r²SCAN+rVV10 predicts that Cu2 Ni6 Pb11 Sn1 in Pm has a volume of 21 Å³ per atom.

DFT-r2SCAN gives zinc telluride in P6₃mc (+2% biaxial strain in the (0001) plane) a strain normal to the (0001) plane of -1.024 %.

DFT-PBEsol gives Al1 Mg1 N1 O1 in Pmc2₁ an energy of formation of -2.0 eV per atom.

DFT-r2SCAN predicts that In1 Ir7 in Fm-3m has a density of 20.57 g/cm³, a mean distance to the nearest neighbour of 2.752 Å, a lattice constant a of 7.784 Å and a mean distance from the In site to its 12 nearest neighbours of 2.752 Å.

PBEsol+DMFT predicts that Ir2 Ni1 in P-3m1 (-0.75% biaxial strain in the (11-20) plane) has a largest lasting moment of a d shell in the paramagnet of 0.149 μB, a largest instantaneous moment of a d shell of 1.050 μB and a mass enhancement of the quasiparticles of 1.267.

r²SCAN+rVV10 predicts that Ge2 Mg1 in P4₂/mnm has a density of 3.742 g/cm³, a mean distance to the nearest neighbour of 2.381 Å, a lattice constant a of 5.287 Å, a lattice constant c of 5.384 Å and a mean distance from the Ge site to its first shell of neighbours of 2.270 Å.

DFT-PBEsol gives Co9 Fe1 Ti2 in P4/mmm a lowest optical phonon at the zone centre (negative if imaginary) of 108.4 cm⁻¹.

PET-OMat-S (machine-learned potential) predicts that Cr1 Mn3 Nb2 Ni6 in C2/m (remark: without LO-TO splitting) has a top optical phonon of 268 cm⁻¹.

PET-OMat-S (machine-learned potential) gives Ni1 Si4 Ti2 Zr1 in Pm (-1.2% biaxial strain in the (001) plane) a volume of 16 Å³ per atom.

r²SCAN+D3(BJ) gives Mo2 Se8 Ti1 W1 in P3m1 (+1.2% uniaxial strain along [11-20]) a density of states within about 0.4 eV of the Fermi level of 0.151 states/eV per atom, an energy relative to the unstrained cell of 1.437 meV/atom and a uniaxial stress, positive in tension of 1.825 GPa.

AM05 gives CdZnTe2 in P-4m2 (+2% uniaxial strain along [110]) a hole mass (harmonic mean over directions) of 0.170 m_e.

r²SCAN0 gives C₂₂H₁₂S₂ in P1 a computed band gap of 2.5 eV.

DFT-PBEsol gives MnAl12 in Im-3 (+1.5% uniaxial strain along [111], other dimensions held) a density of states within about 0.4 eV of the Fermi level of 0.306 states/eV per atom, an energy relative to the unstrained cell of 2.124 meV/atom and a uniaxial stress, positive in tension of 2.794 GPa.

DFT-r2SCAN gives MgSiO3 post-perovskite in Cmcm (+1.2% uniaxial strain along [100]) (remark: doubtful) a hole mass (harmonic mean over directions) of 1.181 m_e.

DFT-PBEsol predicts that Co1 Cu3 Ti4 in I4mm (-0.8% biaxial strain in the (001) plane) has a density of states within about 0.2 eV of the Fermi level of 0.812 states/eV per atom, an energy relative to the unstrained cell of 0.795 meV/atom and a mean in-plane stress, positive in tension of -1.219 GPa.

MACE-MPA-0 (machine-learned potential) gives Cd2 Hg1 Te4 Zn1 in Pm a bulk modulus of 37 GPa.